formula  space group  system  functional  remark  result
ferroelectric orthorhombic HfO₂  -  nitrogen dopant on an oxygen site (N(O)), charge +2, spin 1/2, on the O site with 3 Hf at a mean 2.10 Å, about C1 symmetry, nucleus: O with 4 Hf at 2.13 to 2.28 Å, 2.49 Å from the atom with the most spin  PBEsol on HSE06 geometries  the electron may be partly the host's own  ¹⁷O Fermi contact term -5.17 MHz; A_dip(¹⁷O) (A∥ = A_iso + 2A_dip) -3.14 MHz; nuclear quadrupole coupling constant of ¹⁷O -1.40 MHz; atomic spin population (Voronoi partitioning) 0.018 electrons
BCl(NH₂)⁻ formation through loss of neutral NH₂ in DEA to gaseous BCl(NH₂)₂  -  -  r²SCAN-D4//ωB97X-D3(BJ)  not checked against measurements  thermochemical threshold at 0 K 4.74 eV
gas-phase dissociative electron attachment e⁻ + BF3(SMe2) → BF2(SMe2)⁻ (as loosely held pieces) + F  -  -  PBE0-D3(BJ)//ωB97X-D3(BJ)  not checked against measurements  thermochemical threshold at 0 K 6.29 eV
HF/GaN(0001) with OH and H₂O on the top-layer Ga atoms in a 3:1 ratio  -  not dissociated, surface concentration 0.95E14 cm-2  r²SCAN+rVV10  not checked against measurements; the slab has an unscreened polarization field; the surface is metastable, as it has a lower form  E_ads (negative for stable adsorption) -0.96 eV
amorphous In-Ga-Zn oxide (In:Ga:Zn = 1:1:4)  -  In atom (bonded to 6 O; 2.57 Å from the defect) at interstitial H (charge +1; as a hydroxyl; nearest metals Zn at 2.3 Å, Zn at 2.5 Å, Zn at 2.5 Å, In at 2.6 Å and Ga at 2.7 Å)  HSE06 on r²SCAN geometries  such values missed their lab check, which had only other elements; a learned potential made the glass  ¹¹⁵In NMR quadrupolar coupling parameter C_Q -203 MHz
adatom of silicon on the Si-terminated (021) facet of ZrSi₂ (C49)  -  bulk-truncated surface  r²SCAN + transition-state theory with r²SCAN vibrations  this method missed its lab check on pure metals' adatoms; a lower path may exist; another, rearranged cut of this plane is lower; this ideal face wouldn't be stable in equilibrium  log10 D of the defect itself, not weighted by its concentration, in cm²/s at 300 °C across [100] -13.5
ligand-exchange intermediate for TiI₄(g) + AlCl₃(g) → TiClI₃(g) + AlCl₂I(g)  -  spin multiplicity 1, containing both the breaking and the forming bonds  r²SCAN-D4//ωB97X-D3(BJ)  not checked against measurements  H(298 K) − ΣH(free reactants, 298 K) -40.1 kJ mol⁻¹
the gas-phase ion-pair formation e⁻ + PbOCl → PbCl⁺ + O⁻ + e⁻  -  -  PBE0-D3(BJ)//ωB97X-D3(BJ)  not checked against measurements  thermochemical threshold at 0 K 8.71 eV
the bcc Mo(110) / 7.1 B atoms per nm² / bcc Mo(110) junction  -  listed from the bottom up, close-packed rows parallel  r2SCAN  this method missed its lab check; an idealized interface  work of separation W_sep at the weakest plane 5.52 J/m²
In3AlAs4  P-43m  Cu on Al's site, an ordered alloy  r²SCAN+rVV10  -  net atomic charge of Cu from Bader analysis, defect charge state -1 0.29 e; net atomic charge of Cu from Bader analysis, defect charge state -2 0.22 e
Cu4 cluster on H-terminated Si(111) (one H per top Si atom)  -  without surface reaction  rev-vdW-DF2  the same calculation in r2SCAN+rVV10 missed its lab check; rests on an intact structure that is metastable against reacting with the surface  energy of the heaped or upright form less the flat-lying form 0.23 eV
amorphous Si₃N₄ with 4.3 NH₂ and 4.3 NH per 100 Å² of surface  -  butanal adsorbed, lateral cell area 1.16 nm², under 10 Pa of gas  transition-state theory on ωB97M-V//r²SCAN+rVV10  not checked against measurements; one patch of a glass that a learned potential made; the slab has a lower form  log10 of the equilibrium fractional coverage by the intact molecule at 250 °C, ignoring reactions -6.4